Computed values

DD-PBE0 on HSE06 geometries predicts that a vacancy on the Ga sublattice paired with N replacing As (VGa–NAs) in zinc-blende GaAs (charge -1, spin 1, about Cs symmetry) has a total arsenic spin population of 1.66 electrons, a total gallium spin population of 0.32 electrons and a total nitrogen spin population of 0.03 electrons.